Simulation summary

r²SCAN+U gives barium copper oxide (BaCu₃O₄) (No. 223) a shear modulus of 61 GPa and a Young's modulus of 159 GPa.

r²SCAN+rVV10, for the best-conducting or the mean polarisation predicts that Cu₂TeS₂ (No. 12) (remark: above a zero of ε1 at 0.81 eV that is too damped to count) has an energy of the lowest plasmon for the best-conducting or the mean polarisation of 18.82 eV.

r²SCAN+rVV10 predicts that intermetallic Sc₃Ag₄Zn₂(001) surface (No. 66) has a surface energy of 1.41 J/m².

derived from Berry phases for the Born charges (r²SCAN) predicts that CrVO₄-III has a largest principal Born charge of V of 4.86 e.